First-principles data

## Co1 Pd1 (No. 221)
r2SCAN+rVV10 results
calculated E_gap: 0.00 eV
experiment: Pd0.5Co0.5 (alloy): band gap 0 eV (metallic, no gap)